Simulation summary

compound & space group & system & method & remark & result \\
\hline
tetragonal AgCuPt & I4mm, No. 107 & - & r²SCAN & - & volumetric mass density 13.88 g/cc; mean nearest-neighbour distance 2.631 Å; unit-cell edge length a 2.802 Å; unit-cell parameter c 11.17 Å; Pt-site bond length averaged over the 12 nearest neighbours 2.756 Å \\
Ta3C2 & R-3c & - & r²SCAN & - & phonon-limited basal-plane resistivity at room temperature 76.64 μΩ cm; ρ$_{c}$ (phonon-limited, 300 K) 36.95 μΩ cm; electron-phonon mass enhancement parameter λ 0.900; electron mean free path λ (300 K) 2.600 nm \\
chalcopyrite BeGeN$_{2}$ & - & (100) biaxial strain, ε = +1.6% & PET-MAD-S 1.6 (machine-learned potential) & - & volume per atom 9.3 Å³/atom \\
tetragonal BeCaO$_{4}$Zn$_{2}$ & I-42m, No. 121 & - & HSE06 & - & calculated minimum direct band gap 3.923 eV \\
orthorhombic MgNi$_{5}$ & Cmmm, No. 65 & - & r²SCAN & - & wavenumber of the lowest-lying optical phonon at the Brillouin zone centre (negative if imaginary) 168.2 cm-1 \\
Ga5AlP4As2 & P3m1 & - & LDA & - & electron effective mass 0.22 m₀ \\
monoclinic BN$_{3}$Sc$_{2}$ & C2/m, No. 12 & - & WC & doubtful: it includes the strain energy of another functional's geometry & enthalpy of formation -1.39 eV atom⁻¹ \\
YScGeO5 & C2/c & - & HSE06+BSE & - & index of refraction at 589 nm (excitons included) 2.055 \\
NaAuCdS2 & P3m1 & - & PBE0-1/3 & - & calculated minimum direct band gap 1.117 eV \\
monoclinic AlNbO4 & C2/m & +1% biaxial strain in the (001) plane & PET-MAD-S 1.6+D3(BJ) (machine-learned potential) & - & strain energy 2.797 meV atom⁻¹; average in-plane stress (σ$_{xx}$ + σ$_{yy}$)/2 (tensile > 0) 3.769 GPa \\
chalcopyrite BeP$_{2}$Sn & - & - & PBEsol & - & volume per atom 19.5 Å³/atom \\
Au4AgSn3 & Pmm2 & -2% uniaxial strain along [001] & r²SCAN & - & unit-cell edge length a 4.370 Å; lattice parameter b 5.686 Å; unit-cell parameter c 7.131 Å; volumetric mass density 11.73 g/cc; mean nearest-neighbour distance 2.816 Å; minimum first-shell distance around Ag 2.822 Å \\
tetragonal AsB$_{3}$N$_{2}$ & I-4m2, No. 119 & - & HSE12s & - & calculated band gap 1.67 eV \\
Sn3GeSi6 & R3m & - & PET-MAD-S 1.6+D3(BJ) (machine-learned potential) & without LO-TO splitting & highest-frequency Γ mode without LO–TO splitting 469 cm-1 \\
cubic Cd$_{2}$LaY & Fm-3m, No. 225 & - & PBEsol & - & elastic-constant Debye temperature T$_{D}$ 188.0 K \\
monoclinic N$_{3}$WY & Pm, No. 6 & - & PET-OMat-S (machine-learned potential) & - & enthalpy of formation -1.03 eV atom⁻¹ \\
Mo & - & uniaxially strained by +3% along [001] & PET-MAD-S 1.6 (machine-learned potential) & - & strain energy 10.74 meV atom⁻¹; uniaxial stress σ (positive in tension) 7.396 GPa \\
rhombohedral CuMo$_{3}$RhTi$_{3}$ & R3, No. 146 & - & HSE06 & - & mean density of states in a window of roughly ±0.2 eV centred on E$_{F}$ 0.550 states/eV per atom \\
cubic InLiPtZr & F-43m, No. 216 & (001) in-plane biaxial strain of +2%, no out-of-plane cell relaxation & HSE06 & - & calculated minimum direct band gap 1.946 eV \\
tetragonal Ga$_{2}$MgN$_{4}$Si & I-42m, No. 121 & (001) biaxial strain, ε = +3% & r²SCAN & without LO-TO splitting & highest-frequency Γ mode without LO–TO splitting 797 cm-1 \\
rhombohedral LaO$_{2}$Y & R-3m, No. 166 & - & PBEsol & without LO-TO splitting & highest-frequency Γ mode without LO–TO splitting 567 cm-1 \\
MgMoN2 & P63/mmc & +2% uniaxial strain along [0001], other dimensions held & PBEsol & - & static dielectric constant ε$_{0}$ 15.9 \\
tetragonal Pd$_{2}$ReTi$_{3}$ & P4/mmm, No. 123 & - & PBEsol & - & K$_{0}$ 187 GPa \\
tetragonal AlFeLa$_{2}$O$_{6}$ & I4/m, No. 87 & (001) biaxial strain, ε = +1.5% & PBEsol & not the ground state; doubtful: two programs disagree under PBEsol & highest spin moment of any atom 3.858 Bohr magnetons; strain energy 4.653 meV atom⁻¹ \\